Calculated properties

According to transition-state theory with Eckart tunneling on PW6B95-D3(BJ)//ωB97X-D3(BJ) (ωB97X-V for some structures), the gas-phase reaction MoOF4 + SiF(OH)(OSiH3)2 → MoO(OSiF(OSiH3)2)F3 + HF (second reactant: a molecular model of a silanol beside a fluoride; surface modeled: silica) (remark: not checked against measurements) has a log10 of the high-pressure-limit rate constant (cm³ molecule⁻¹ s⁻¹) at 100 °C of -18.2, a log10 of the high-pressure-limit rate constant (cm³ molecule⁻¹ s⁻¹) at 200 °C of -17.8, a log10 of the high-pressure-limit rate constant (cm³ molecule⁻¹ s⁻¹) at 300 °C of -17.5 and a log10 of the high-pressure-limit rate constant (cm³ molecule⁻¹ s⁻¹) at 400 °C of -17.3.

At the one-shot HSE06 on r2SCAN+rVV10 orbitals and geometries level, a free-standing (111) film of 5 cation layers cut from polar orthorhombic (Pca21) ZrO2 (polar axis c, in-plane lattice relaxed, with areas as cut, with 1 × (OH⁻ added on the positive face and H⁺ added on the negative face) per 46 Å² cell) (remark: not checked against measurements; sensitive to the arrangement of H) shows a change in ionization potential relative to the bare film (from the bulk VBM, averaged over both surfaces) of -0.92 eV.

At the RPBE level, Al₃Sc (L12, Cu3Au structure type), Σ5 (310)[001] symmetric tilt GB, Ti on Sc site (one solute atom per 1.06 nm²) (remark: not checked against measurements) shows a Rice-Wang embrittlement energy per solute atom, signed negative for embrittlers and positive for cohesion enhancers, solute at its lowest-energy site on either fracture surface of 0.11 eV.

According to r2SCAN+rVV10, a shorted capacitor of polar (Pca21) Hf0.5Zr0.5O2 (001) between Ir(110) electrodes (8 cation planes thick, ordered alloy, fcc Ir strained to fit the film, abrupt single-domain model, polarization counted from cubic fluorite, polarized from bottom to top, with one O vacancy in the outermost layer at the bottom interface, one per 79 Å², neutral cell) (remark: not checked against measurements) has an E_f(vacancy) (vs. O₂ at 0 K, uncorrected) of 3.41 eV, an excess Bader electron count due to the defect, summed over the bottom electrode's own atoms of 0.83 and a Bader electron transfer ΔN (defect → top-electrode atoms) of 0.02.